Simulation summary

HSE06 hybrid DFT predicts that Pt5GeSi3 (space group Amm2, orthorhombic) (same cell size and shape as Pt5PdSi3) has a density of states within about 0.2 eV of the Fermi level of 0.262 states/eV per atom.
HSE06+D3 gives InSe (space group C2/m, monoclinic) ((100)-plane biaxial strain: +0.75%) a longest distance from In to its first shell of neighbours of 2.786 Å.
r2SCAN meta-GGA predicts that ordered In0.25Ga0.5Al0.25As (space group C2/m, monoclinic) has a lattice constant a of 14.27 Å, a lattice constant b of 3.812 Å, a lattice constant c of 6.591 Å, a density of 6.034 g/cm³, a mean distance to the nearest neighbour of 2.661 Å and a β of the conventional cell of 116.9 °.
r2SCAN meta-GGA predicts that MgV2O6 (space group C2/m, monoclinic) ((001) in-plane biaxial strain of +1.6%, no out-of-plane cell relaxation) (remark: doubtful: this method may have relaxed the cell to another structure than the given one) has a computed band gap of 2.88 eV.
r2SCAN meta-GGA predicts that Au2CuAgIn8 (space group I4/mmm, tetragonal) has a formation energy of -0.19 eV/atom.
DFT-LDA predicts that AuGaSe2 (space group P42/m, tetragonal) ((110)-plane biaxial strain: +1%) has a computed band gap of 1.62 eV.
AFQMC predicts that AlB3N4 (space group P-4m2, tetragonal) has a cohesive energy of 6.280 eV/atom.
MACE-MPA-0+D3(BJ) (machine-learned potential) predicts that chalcopyrite CdGeAs2 (space group I-42d) (+1.5% uniaxial strain along [110]) has a lowest optical phonon at the zone centre (negative if imaginary) of 32.09 cm⁻¹.
HSE06 hybrid DFT predicts that WZnAl2 (space group I-4m2) (at 15 GPa) (remark: without LO-TO splitting) has a highest zone-center phonon of 409 cm-1.
DFT (PBEsol) predicts that Sc2ZrN2 (space group Immm, orthorhombic) has a computed band gap of 0.00 eV.
PET-OMat-S (machine-learned potential) predicts that CuHg2GaS4 (space group I-42m) has a volume of 22.8 Å³/atom.
PET-MAD-S 1.6 (machine-learned potential) predicts that MoN2 (space group P-6m2) (-2% biaxial strain in the (0001) plane) has a volume of 9.0 Å³/atom.